crystal; space group; theory; remark; result
ScTiGe; I4/mmm, #139; DFT (r2SCAN); -; ΔHf -0.78 eV/atom
Pm4Lu2O9; C2/m; DFT (r2SCAN); 4f moments left out; magnetic moment 0.00 μB/atom
cubic perovskite CsCdF3; Pm-3m; PBE0; -; calculated band gap Eg 6.12 eV
Cs₂KAgF₆; I4/mmm, #139; hybrid DFT (HSE06); -; calculated band gap Eg 1.94 eV
CaCo3(P2O7)2; P21/c; r2SCAN+U; -; "maximum magnetic moment on an individual atom 2.64 μB; net magnetization 0.00 T; energy of the lowest non-ferromagnetic order relative to the ferromagnetic state -2 meV per magnetic atom"
GaBr; Pnma, #62; r2SCAN+rVV10; -; ΔHf -0.52 eV/atom
K2Au3; Immm; DFT (r2SCAN); -; "crystallographic density Dx 8.22 g/cm³; decomposition energy (negative if stable) -35 meV/atom; cohesive energy (E_coh) 2.76 eV/atom; DOS at the Fermi level 0.21 per eV per atom"
MgInAlTe₄; I-4, #82; r2SCAN+rVV10; -; atomic volume 34.0 Å^3/atom